Simulation summary

cubic Pd8 Sb4 Sm3 (Fm-3m, No. 225) | r2SCAN, from the Fermi surface | average plasma frequency: 2.28 eV